We ran r2SCAN on the monoclinic Ni$_{5}$Si$_{3}$ (011) surface (C2/c, no. 15) (NM calculation) and found that its work function is 4.94 eV. We ran r²SCAN+rVV10 on cubic LiTe$_{2}$ (Pa$\bar{3}$, no. 205) (NM calculation) and found that its density is 5.29 g/cm³, its cohesive energy is 2.62 eV/atom and its states at Fermi level is 0.939 per eV per atom. When the cubic Ru$_{2}$AlGe (331) surface (Fm$\bar{3}$m, no. 225) is calculated with r2SCAN, the surface energy is 2.24 J/m². When Ga3SiCN3 (Pm) is calculated with r2SCAN, the lattice thermal conductivity in its best direction at 300 K by the Boltzmann equation in r2SCAN is 152.75 W/(m K). When cubic KBaYMoO$_{6}$ (F$\bar{4}$3m, no. 216) is calculated with r2SCAN, the density is 5.26 g/cm³, the energy above competing phases is 28 meV/atom and the cohesive energy is 5.84 eV/atom. We ran r2SCAN on the orthorhombic TaMo$_{3}$ (112) surface (Immm, no. 71) and found that its work function is 4.57 eV. When the orthorhombic Zr$_{6}$Ta$_{2}$O$_{17}$ (001) surface (Ima2, no. 46) is calculated with r2SCAN, the surface energy is 1.62 J/m². We ran Meep, on r²SCAN+rVV10 with the gap of HSE06 on triclinic ordered LiIn$_{0.125}$Ga$_{0.875}$Te$_{2}$ (P1, no. 1) and found that its wire-grid extinction ratio at 248 nm is 48.6 dB and its wire-grid transmittance at 248 nm is 40 %. When rhombohedral La$_{3}$Mg$_{2}$N$_{4}$ (R$\bar{3}$m, no. 166) (gap: HSE06, wavelength: 193, period: 100, width: 30, height: 150) is calculated with an index that was given by hand (remark: with an index that was given by hand), the wire-grid extinction ratio at 193 nm is 45.5 dB, the wire-grid transmittance at 193 nm is 27 %, the film's refractive index n at 193 nm is 2.24 and the film's extinction coefficient k at 193 nm is 1.23. We ran r2SCAN on orthorhombic CuPdTe (Pnma, no. 62) and found that its formation energy is -0.15 eV per atom. We ran r2SCAN on the trigonal KTaSb$_{2}$O$_{6}$ (0001) surface (P$\bar{3}$m1, no. 164) and found that its surface energy is 0.27 J/m². When rhombohedral CO$_{2}$ (R$\bar{3}$m, no. 166) is calculated with the Bethe-Salpeter equation for an X-ray absorption spectrum (on r²SCAN's bands), the cross-section at the first peak of the C K edge by the Bethe-Salpeter equation is 17.6 Mb.